## GaMn₅CrGe (space group Amm2, orthorhombic), +3.6% shear, axes [001] and [010]
PBEsol results
remark: doubtful
magnetic moment: 0.78 μ_B/atom